First-principles data

ZrGa2 intermetallic (I41/amd); r2SCAN meta-GGA; mean Bader effective charge Q_B of Zr 1.25 e; mean Bader effective charge Q_B of Ga -0.62 e